Calculations on Al2GeO4F2 (space group Pnma) with r2SCAN meta-GGA yield a Raman shift Δν̃ of the most intense peak of 876 1/cm, a % of total integrated Raman intensity in the dominant peak of 36, a Raman efficiency (strongest line) of 48 ×10⁻⁹ per cm per sr, a Raman efficiency (total) of 130 ×10⁻⁹ per cm per sr and a directionally averaged high-frequency permittivity of 2.75.
Calculations on orthorhombic CuS with r2SCAN meta-GGA yield a ħω_ph at 50% of cumulative ρ(77 K) of 5.8 meV.
Calculations on fluorite-type CoSi2 (space group Fm-3m) with r2SCAN meta-GGA yield a maximum phonon wavenumber of 397 1/cm, an average phonon frequency of 293 1/cm, a Debye temperature from the first moment of the phonon density of states of 562 K, a widest gap in the phonon density of states of 0 1/cm, a zero-point vibrational energy (ZPVE) of 54.4 meV per atom and a constant-volume specific heat capacity at 298 K of 0.547 J g⁻¹ K⁻¹. Experimentally, it has a Debye temperature of 510 K.
Calculations on RbIn(SeO4)2 (space group R-3) with r2SCAN meta-GGA yield an average on-site force constant of Rb of 24 N/m, an average on-site force constant of In of 261 N/m, an average on-site force constant of Se of 947 N/m and an average on-site force constant of O of 268 N/m.
Calculations on BaCuScSe₃ (space group Cmcm, orthorhombic) with r2SCAN meta-GGA yield a square root of the per-axis mean-square displacement (MSD) of Ba at 0 K of 0.041 Å, a square root of the per-axis mean-square displacement (MSD) of Cu at 0 K of 0.052 Å, a square root of the per-axis mean-square displacement (MSD) of Sc at 0 K of 0.049 Å and a square root of the per-axis mean-square displacement (MSD) of Se at 0 K of 0.042 Å.
Calculations on Cs2LiAl3F12 (space group R-3m) (at 300 K) with r2SCAN meta-GGA yield a median group velocity vg of the heat carriers in the most thermally resistive direction of 1.3 km/s and a median τ of heat-carrying phonons along the direction of lowest κ of 3.6 ps.
With r²SCAN + SOC, we obtain for CuHg2AlSe4 (space group I-4) (remark: The undoped crystal's own electrons and holes change the coefficient by 10 μV/K or more up to 10¹⁸ per cm³ at 300 K, up to 10¹⁹ at 600 K and up to 10²⁰ at 900 K, and the second set's often at heavier doping and lower temperature too. Those values, of which some even have their sign reversed, hang on the gap, and on giving electrons and holes the same relaxation time. r2SCAN usually makes a gap too narrow. HSE06 gives these bands a gap of 0.82 eV) an a-axis electrical conductivity per relaxation time σ/τ of the undoped material at 300 K of 0.094 ×10¹⁸ per Ω m s, an a-axis electrical conductivity per relaxation time σ/τ of the undoped material at 600 K of 0.79 ×10¹⁸ per Ω m s, an a-axis electrical conductivity per relaxation time σ/τ of the undoped material at 900 K of 2.0 ×10¹⁸ per Ω m s, an intrinsic c-axis conductivity per unit relaxation time (σc/τ) at T = 300 K of 0.077 ×10¹⁸ per Ω m s, an intrinsic c-axis conductivity per unit relaxation time (σc/τ) at T = 600 K of 0.66 ×10¹⁸ per Ω m s and an intrinsic c-axis conductivity per unit relaxation time (σc/τ) at T = 900 K of 1.7 ×10¹⁸ per Ω m s.
Calculations on Sr₂BiAlSe₅ (space group Cmc2₁, orthorhombic) with r²SCAN+rVV10 yield a constant-volume specific heat capacity at 298 K of 0.266 J g⁻¹ K⁻¹.
Calculations on PrIr₂B₂ (space group Fddd, orthorhombic) with r2SCAN meta-GGA yield a u_rms(Pr) along a at 298 K of 0.081 Å, an RMS atomic displacement (Pr, b axis, 298 K) of 0.079 Å, a u_rms,∥c(Pr, 298 K) of 0.106 Å, a u_rms(Ir) along a at 298 K of 0.065 Å, an RMS atomic displacement (Ir, b axis, 298 K) of 0.061 Å and a u_rms,∥c(Ir, 298 K) of 0.064 Å.
Calculations on holes in CdCN3H6Br3 (space group C2/c) with r²SCAN + SOC yield a Seebeck coefficient at 900 K and a carrier concentration of 1e+18 cm⁻³ of 779 uV/K, a Seebeck coefficient at 900 K and a carrier concentration of 1e+19 cm⁻³ of 580 uV/K, a Seebeck coefficient at 900 K and a carrier concentration of 1e+20 cm⁻³ of 382 uV/K and a Seebeck coefficient at 900 K and a carrier concentration of 1e+21 cm⁻³ of 181 uV/K.
Calculations on BeTe (space group R3̄m, rhombohedral) (at a temperature of 600 K) with r²SCAN+rVV10 yield a median group velocity vg of the heat carriers in the most thermally resistive direction of 1.2 km/s and a median τ of heat-carrying phonons along the direction of lowest κ of 34 ps.
With r2SCAN meta-GGA, we obtain for MoAl12 (space group Im-3) a volume per atom of 16.5 Å³ per atom.